With r2SCAN, we obtain for HfO2: polar orthorhombic HfO2 with 1 N, 1 Ti and 1 H added, and 1 Hf and 2 O removed, in charge state +2, structure e2bfd4 an energy from the start of -0.85 eV.
Calculations on Si: silicon with 1 Al, 1 Si and 1 H added, in charge state +2, structure 77c68f with PBEsol yield an energy from the start of 0.44 eV.
With r2SCAN, we obtain for GaN: the GaN(10−10) surface with 4 Mg added and 3 Ga removed, structure 52d069 an energy from the start of -0.24 eV.
Calculations on Al2O3: α-Al2O3 with 1 C, 1 N and 1 H added, and 1 Al removed, in charge state −1, structure ead434 with r2SCAN yield an energy from the start of -1.01 eV.
Calculations on SiO2: α-quartz with 3 Ge and 1 O added, and 3 Si removed, in charge state −2, structure 3a4723 with PBEsol yield an energy from the start of -1.18 eV.
Calculations on AlN: AlN with 1 C, 1 Sc and 3 H added, and 1 Al removed, structure c5de2c with r2SCAN yield an energy from the start of -3.96 eV.
Calculations on MgO: MgO with 1 B and 1 N added, and 2 Mg and 1 O removed, in charge state −2, structure a31b03 with PBEsol yield an energy from the start of -0.73 eV.